Calculated properties

## Cr monomer on W(110)
transition-state theory on PBEsol with r2SCAN+rVV10's prefactor results
remark: the same calculation in r2SCAN+rVV10 missed its lab check on barriers; functionals disagree on its spin
rate per path of hopping in the easiest direction (25 °C): 3800 s⁻¹
rate per path of hopping in the easiest direction (100 °C): 230000 s⁻¹
rate per path of hopping in the easiest direction (250 °C): 2.5e+07 s⁻¹
rate per path of hopping in the easiest direction (400 °C): 3.3e+08 s⁻¹

## amorphous In-Ga oxide (In:Ga = 1:5), O atom (bonded to 3 Ga; 2.61 Å from the defect) at interstitial H (charge -1; as H on metal; nearest metals Ga at 1.7 Å, Ga at 1.8 Å, Ga at 2.7 Å, Ga at 3.2 Å and Ga at 3.2 Å)
HSE06 on r2SCAN geometries results
remark: such values missed their lab check; a learned potential made the glass; usually not the lowest form at this charge
quadrupole coupling C_Q of ¹⁷O: 6.11 MHz

## α-cristobalite SiO2(101) with 4.9 single silanols per nm², reaction In-O-H* + SiMe3(NMe2) → In-O-SiMe3* + HNMe2 (next cycle's ligand exchange; following O-H* + InMe3 → O-InMe2* + CH4 and then O-InMe2* + H2O → O-InMe(OH)* + CH4 and then O-InMe(OH)* + H2O → O-In(OH)2* + CH4; the grafted In is bonded to one O and one OH of the surface), 1.63 nm² cell
RPBE//r2SCAN+rVV10 results
remark: r2SCAN+rVV10 missed its lab check on barriers; a higher saddle may lie on the way; a lower path may exist; the saddle covers only a later part of the step; the saddle covers only part of the step; the starting surface has a lower form
reverse barrier (from the adsorbed products): 1.77 eV

## monolayer GaSe on a polar monolayer of CuBiP2Se6, √3×√3 on 1×1 cells, rotated by 30°, the polar layer strained to fit, the polar layer's dipole towards GaSe, which lies on its side with the Cu
rev-vdW-DF2 results
remark: not checked against measurements; sensitive to the choice of valence shells
interlayer binding energy: 16.81 meV/Å²
interlayer spacing between the facing atomic planes: 3.180 Å

## a single Os adatom on monolayer WSe2
GGA-PBEsol results
remark: the same calculation in r2SCAN+rVV10 missed its lab check on barriers; the adatom is metastable, as it's lower once it enters or rearranges the surface; assumes that the spin changes freely along the path
hopping diffusion barrier in the easiest direction: 1.629 eV

## bare tetragonal SrTiO3(001), SrO-ended, after 5.0 O per nm² were each replaced by 2 Br, 1.21 nm² supercell
r2SCAN+rVV10 results
remark: a rebuilt layer, which a real surface needn't reach
mean Bader charge before the modification (lifted surface Sr bonded to 4 Br of the added atoms): 1.61 e
mean Bader charge after the modification (lifted surface Sr bonded to 4 Br of the added atoms): 1.63 e

## H3PO4-mediated hydrolytic scission of the Si–O bond in aqueous SiF3-OTi(OH)3 (a molecular model of titanium silicate), 3 extra explicit H2O, [etchant] = 1 M, associative pathway
r2SCAN-D4/SMD//B3LYP-D4 results
remark: this method missed its lab check; includes the metal's uptake of water; the metal may hold too few waters; forms with a further bridge, which can be much lower, were left out
Gibbs energy of the reactant complex relative to the separated reactants (25 °C): -4.7 kJ/mol
Gibbs energy of the first transition state relative to the separated reactants (Si-O forms, 25 °C): 20.0 kJ/mol
Gibbs energy of the first intermediate relative to the separated reactants (adduct, 25 °C): -2.5 kJ/mol
Gibbs energy of the second transition state relative to the separated reactants (H transfer, 25 °C): -5.5 kJ/mol
Gibbs energy of the second intermediate relative to the separated reactants (adduct, 25 °C): -15.7 kJ/mol
Gibbs energy of the third transition state relative to the separated reactants (Si-O forms, 25 °C): 12.7 kJ/mol

## amorphous gallium zinc oxide with an atomic Ga:Zn ratio of 2:1, Ga atom (with a share of the trapped electrons; neighbours O at 1.87, 1.91 and 1.91 Å; nearest metal Ga at 2.52 Å; 2.47 Å from the defect) at interstitial H (charge -1; as a hydroxyl; nearest metals Zn at 2.3 Å, Ga at 2.5 Å, Ga at 3.1 Å, Zn at 3.4 Å and Ga at 3.4 Å)
r²SCAN results
remark: such values missed their lab check; a learned potential made the glass; metals trap two of the electrons
quadrupole coupling C_Q of ⁷¹Ga: -16.7 MHz
field-gradient asymmetry η: 0.57

## zinc-blende InP (F-43m), Cl on P's site, neutral, Cl relaxed off the site, like an interstitial beside a vacancy
HSE06 (partly with r2SCAN force constants) + T-matrix and Boltzmann transport results
remark: the same calculation in r2SCAN missed its lab check; rough, as an atom is too loosely held to be harmonic
lattice thermal conductivity at 300 K (1e17 defects/cm³): 69.7 W/(m K)
lattice thermal conductivity at 300 K (1e18 defects/cm³): 58.7 W/(m K)
lattice thermal conductivity at 300 K (1e19 defects/cm³): 35.3 W/(m K)
lattice thermal conductivity at 300 K (1e20 defects/cm³): 14.1 W/(m K)

## monoclinic HfO2 (P21/c), Ca on Hf's site next to Ti on Hf's site, in its lowest form at each charge
DD-r2SCAN results
remark: not checked against measurements
relaxation volume (charge -2, Fermi level at the valence band top): 6.8 Å³
relaxation volume (charge -2, Fermi level at the conduction band bottom): 4.3 Å³
slope of the formation energy with tensile biaxial strain in the (001) plane (charge -2, Fermi level at the valence band top): -83 meV/%
slope of the formation energy with tensile strain under uniaxial stress along [100] (charge -2, Fermi level at the valence band top): -117 meV/%

## adsorbate-free anatase TiO2(101), reaction SiH(NMe2)3 → SiH(NMe2)2* + NMe2* (dissociative adsorption), cell area 1.16 nm²
HSE06-D3(BJ)//r2SCAN+rVV10 results
remark: r2SCAN+rVV10 missed its lab check on barriers
activation barrier (from the adsorbed state): 0.76 eV
transition-state energy (relative to the separated reactants): -0.88 eV
reverse barrier: 0.78 eV
overall barrier (largest rise from any state to a later one): 0.76 eV

## H elimination from the cod ligand, Cu(hfac)(cod)* → Cu(cyclo[CCH2CH2CHCHCH2CH2CH])(hfac)* + H*, on Al-terminated θ-CuAl2(001) at a CH3CH(CH2)CH3 precoverage of 1.6 nm⁻², 1.83 nm² cell, cod: 1,5-cyclooctadiene, hfac: hexafluoroacetylacetonate
harmonic transition-state theory on rev-vdW-DF2 results
remark: this method missed its lab check on clean surfaces' barriers; the surface itself rearranges; an adsorbed state may be short-lived; it may split as it lands; the layer has a lower arrangement that the search missed; the barrier may be too high, as the path starts above the reactants' lowest state; the barrier may be too low, as DFT didn't follow the whole path; may be too fast, as any rise to the separated fragments isn't counted
log10 of the forward rate constant in s⁻¹ (200 °C): 3.1
log10 of the forward rate constant in s⁻¹ (300 °C): 4.7
log10 of the forward rate constant in s⁻¹ (400 °C): 5.9

## hafnon (hafnium orthosilicate), Cu substitutional on Hf
r²SCAN results
remark: this charge state isn't settled
distance from the Cu atom to its nearest neighbour, O (charge 0): 2.02 Å
displacement of the Cu atom from the lattice site (charge 0): 0.38 Å

## GaAlSb2 (P-4m2), Bi on Ga's site, an ordered alloy
HSE results
zero phonon line (electron capture at charge +1): 0.61 eV
relaxation energy (electron capture at charge +1): 0.08 eV
emission peak if radiative (electron capture at charge +1): 0.52 eV
emission width at 300 K (electron capture at charge +1): 0.15 eV

## Ti3AlC(001)/a-HfO2/Ti3AlC(001) stack, O atom (bonded to 1 Ti at 2.01 Å and 2 Hf at 2.02 to 2.16 Å; 2.8 Å from the defect's centre; 2.2 Å into the amorphous HfO2 from the electrode's outer plane) at C on O's site (0.4 Å outside the electrode's outer plane) in a stack
r2SCAN ΔSCF results
remark: atoms' shifts narrowly missed their lab check; one small model of the interface; includes a wider rearrangement of the stack; atoms move off their sites; the stack's own moments are left out; the shift's zero is unsure by a few tenths of an eV
core-level O 1s binding-energy shift (relative to the mean line 3 to 5.5 Å from the metal in the amorphous HfO2 without the defect): -0.60 eV

## an intermediate of the gas-phase ligand exchange W((CH3)3CN)2(N(CH3)2)2 + BH3 → WH((CH3)3CN)2(N(CH3)2) + BH2N(CH3)2, singlet, with both the old and the new bonds
ωB97X-D3(BJ) results
B-N distance (bond that the reaction forms): 1.57 Å
B-N Mayer bond order (bond that the reaction forms): 0.74